DFT results

compound & symmetry & case & method & remark & E$_{f}$ [eV] \\
\hline
Sr$_{2}$Ir$_{3}$CuGa$_{4}$ & P$\bar{4}$m2 & neutral H in an interstitial position, vs. pure elements, 30 atoms/cell & DFT-PBEsol & - & -0.03 \\
Mg$_{14}$InBi & P4/mmm & neutral In-on-Mg antisite (site 3 of 5), vs. pure elements, 32 atoms/cell & DFT (LDA) & doubtful: it includes the strain energy of another functional's geometry & 0.01 \\
LiFePb2O6 & R3 & neutral Fe vacancy, 40-atom cell, from the pure elements & DFT-PBEsol & - & 5.49 \\
Mg$_{3}$BN$_{3}$ (magnesium boron nitride) & P4/mmm & neutral vacancy on the Mg sublattice (4-fold site), vs. pure elements, 56 atoms/cell & DFT (r2SCAN) & - & 4.76 \\
MgZn2Te3 & Cmc21 & neutral Mg vacancy, 24-atom cell, from the pure elements & SevenNet-0 (machine-learned potential) & - & 2.44 \\
Mn$_{3}$FeNi$_{12}$ & Cmmm & neutral Fe-on-Mn antisite (site 2 of 2), vs. pure elements, 32 atoms/cell & hybrid DFT (HSE06) & doubtful: it includes the strain energy of another functional's geometry & -0.23 \\
CdZn$_{2}$S$_{2}$Se & P6$_{3}$mc & neutral vacancy on the S sublattice (next to 4 Zn), vs. pure elements, 48 atoms/cell & hybrid DFT (HSE06) & - & 3.81 \\
CdSnSiO$_{5}$ & C2/c & neutral vacancy on the Cd sublattice, vs. pure elements, 48 atoms/cell & DFT (r2SCAN) & - & 6.13 \\
CdZn$_{2}$SSe$_{2}$ & I$\bar{4}$m2 & neutral H in an interstitial position, vs. pure elements, 30 atoms/cell & MACE-MPA-0+D3(BJ) (machine-learned potential) & - & 1.03 \\
Zr$_{3}$NbAl$_{2}$C$_{2}$ & P3m1 & neutral Nb-on-Zr antisite (site 1 of 3), vs. pure elements, 32 atoms/cell & DFT-PBEsol & - & 0.31 \\
Ta2WMoS8 & P3m1 & neutral S-on-W antisite, 48-atom cell, from the pure elements & rVV10 & - & 5.59 \\
Au$_{2}$Zn$_{2}$Al & P2/c & neutral vacancy on the Zn sublattice (12-fold site), vs. pure elements, 30 atoms/cell & hybrid DFT (HSE06) & doubtful: it includes the strain energy of another functional's geometry & 0.87 \\
CrTi$_{2}$ZrN$_{4}$ & P4/mmm & neutral vacancy on the N sublattice (next to 4 Ti and 2 Zr), vs. pure elements, 32 atoms/cell & hybrid DFT (HSE06) & doubtful: it includes the strain energy of another functional's geometry & 2.61 \\
Sc$_{2}$FeS$_{4}$ & I4$_{1}$/amd & neutral Li in an interstitial position, vs. pure elements, 28 atoms/cell & DFT (r2SCAN) & doubtful: it includes the strain energy of another functional's geometry & -1.95 \\
Pt$_{3}$PdNi$_{7}$ & P1 & neutral vacancy on the Pt sublattice (site 2 of 3), vs. pure elements, 33 atoms/cell & PET-OMat-S (machine-learned potential) & - & 1.68 \\
NaLi$_{2}$Sb & Fm$\bar{3}$m & neutral Li-on-Sb antisite, vs. pure elements, 32 atoms/cell & PBEsol+D3(BJ) & doubtful: it includes the strain energy of another functional's geometry & 3.69 \\